DFT results

| crystal | case | method | Hirshfeld partial charge on antimony [e] | Hirshfeld charge on each isocyanato ligand [e] |
|---|---|---|---|---|
| gaseous Sb(NCO)3 | name: tris(isocyanato)antimony | ωB97X-D3(BJ) | 0.72 | -0.24 |